At the DFT-PBEsol level, K5PtAuO2 in P4/mmm shows a bulk modulus of 24 GPa. At the DFT-r2SCAN level, Zr6AlCrO2 in Amm2 shows a bulk modulus of 146 GPa.